DFT results

At the DFT-PBE level, orthorhombic Os6MnNb8 in Cmm2 shows a largest single-site spin moment (m_max) of 2.170 μ_B.
According to DFT-PBEsol, orthorhombic BiSbO4 (bismuth antimonate) in Cmmm (-0.8% biaxial strain parallel to (001)) has a hole conductivity effective mass (directional harmonic mean) of 0.669 mₑ, a strain energy Es of 1.641 meV atom⁻¹ and a ⟨σ∥⟩ (tension positive) of -2.124 GPa.